Relaxed structures from a DFT study of Sb on Ge's site next to Si on Ge's site in GeO2 (P42/mnm)

They can include metastable forms, forms that only their symmetry keeps from distorting, and reference structures, such as a clean host or a free molecule. Many lattices were held, and may come from another functional. Learned potentials proposed many of the starting structures, and made any amorphous part.

A supercell with the defect (46 Ge, 96 O, 1 Sb and 1 Si atoms, charge +1), relaxed in r2SCAN:
144
Lattice="0 8.8233 8.6103 8.8233 0 -8.6103 0 8.8233 -8.6103" pbc="T T T"
O 7.517 7.517 -14.34
O 7.991 9.655 -12.968
O 7.97 5.275 -12.916
Ge 6.637 6.637 -12.91
O 5.275 7.97 -12.916
Ge 6.625 11.022 -12.916
Ge 8.822 4.413 -11.481
O 7.479 7.48 -11.473
Ge 4.413 8.822 -11.481
O 5.772 10.163 -11.485
O 7.483 11.875 -11.485
O 7.966 9.681 -10.053
O 7.963 5.258 -10.041
Ge 6.614 6.615 -10.043
O 5.257 7.963 -10.04
O 3.551 9.686 -10.046
Ge 6.618 11.029 -10.048
O 5.268 12.378 -10.048
O 7.96 14.096 -10.045
O 7.497 3.026 -8.599
Ge 4.411 4.412 -8.604
O 5.757 5.757 -8.609
O 3.026 7.497 -8.599
O 7.472 7.472 -8.614
Sb 0 8.823 -8.573
Ge 4.414 8.832 -8.607
O 1.381 10.204 -8.603
O 5.757 10.177 -8.611
O 3.067 11.89 -8.602
O 7.47 11.89 -8.611
Ge 4.412 13.235 -8.609
Ge 8.814 13.233 -8.607
O 5.757 14.58 -8.602
O 7.442 16.265 -8.603
Ge 6.592 2.231 -7.153
O 5.264 3.559 -7.174
O 3.559 5.264 -7.174
O 7.967 5.262 -7.178
Ge 2.231 6.592 -7.153
Ge 6.617 6.617 -7.179
O 5.262 7.967 -7.178
O 3.545 9.683 -7.168
O 7.965 9.682 -7.189
Ge 6.617 11.03 -7.176
O 5.267 12.38 -7.169
O 7.964 14.101 -7.168
Ge 2.22 11.043 -7.139
Ge 6.603 15.427 -7.139
O 7.974 0.85 -7.022
O 0.85 7.974 -7.022
O 5.745 1.361 -5.734
O 3.062 3.062 -5.743
O 7.463 3.079 -5.734
Ge 4.412 4.412 -5.726
O 1.361 5.745 -5.734
O 5.761 5.761 -5.743
O 3.079 7.463 -5.734
O 7.475 7.475 -5.749
Si 0 8.823 -5.665
Ge 4.415 8.823 -5.737
O 1.307 10.13 -5.729
O 5.759 10.173 -5.742
O 3.055 11.878 -5.72
O 7.473 11.888 -5.742
Ge 4.412 13.235 -5.738
O 5.769 14.592 -5.72
O 0.832 7.991 -4.358
O 5.271 3.552 -4.302
O 3.553 5.271 -4.302
O 7.97 5.275 -4.303
Ge 2.199 6.624 -4.306
Ge 6.621 6.621 -4.315
O 5.275 7.97 -4.302
O 3.548 9.676 -4.305
O 7.964 9.683 -4.327
Ge 2.186 11.01 -4.299
Ge 6.613 11.033 -4.309
O 0.853 12.372 -4.305
O 5.268 12.379 -4.307
O 3.556 14.091 -4.307
Ge 2.21 15.437 -4.309
O 3.067 3.067 -2.885
Ge 4.412 4.411 -2.874
O 1.341 5.771 -2.875
O 5.756 5.756 -2.885
O 3.052 7.483 -2.874
O 7.474 7.474 -2.868
Ge 0 8.823 -2.877
Ge 4.41 8.824 -2.871
O 1.344 10.167 -2.863
O 5.756 10.178 -2.871
O 3.06 11.883 -2.87
O 7.468 11.891 -2.871
Ge 0.001 13.234 -2.871
Ge 4.412 13.235 -2.879
O 1.355 14.579 -2.871
O 5.763 14.587 -2.87
O 3.067 16.292 -2.871
Ge 2.239 2.239 -1.454
Ge 6.584 6.584 -1.454
O 7.949 9.697 -1.487
O 0.874 16.773 -1.486
O 0.863 3.551 -1.435
O 3.555 5.268 -1.438
Ge 2.206 6.617 -1.437
O 0.858 7.965 -1.442
O 5.272 7.96 -1.435
O 3.566 9.684 -1.43
Ge 2.209 11.032 -1.433
Ge 6.587 11.059 -1.439
O 0.86 12.389 -1.43
O 5.264 12.383 -1.43
O 3.56 14.087 -1.43
Ge 2.235 15.411 -1.439
Ge 0.009 4.414 0.003
O 1.354 5.756 -0.001
O 3.067 7.469 -0.001
Ge 0 8.823 -0.013
Ge 4.409 8.815 0.003
O 5.797 10.15 0.011
O 1.351 10.175 -0.004
O 3.067 11.89 0.001
O 1.326 14.62 0.011
O 0.859 3.545 1.442
O 3.557 5.267 1.442
Ge 2.207 6.616 1.434
O 0.858 7.965 1.422
O 5.278 7.964 1.442
O 3.561 9.68 1.432
Ge 2.206 11.03 1.431
O 0.857 12.385 1.433
Ge 0 8.823 2.843
Ge 0 4.415 2.874
O 1.35 5.759 2.868
O 3.064 7.473 2.869
Ge 4.408 8.823 2.874
O 1.348 10.171 2.861
Ge 0 13.232 2.874
O 0.86 7.964 4.284
O 3.548 9.677 4.308
Ge 2.202 11.025 4.296
O 0.853 12.372 4.308
Ge 0 8.823 5.682
O 1.349 10.173 5.743
